r2SCAN+rVV10//rev-vdW-DF2 predicts that the bond-breaking step HCHO* → HCO* + hydrogen adatom on rhodium (111) with a preadsorbed PF3 density of 3.0 nm⁻² (1.01 nm² surface supercell) (remark: the same calculation in rev-vdW-DF2 missed its lab check on clean surfaces' barriers; the slab's lower magnetic state isn't used) has an activation barrier relative to the adsorbed reactant of 0.11 eV, an E_a,rev (from separately adsorbed products) of 0.67 eV and a transition-state energy relative to that on the clean surface, both referenced to the gas phase of -0.02 eV.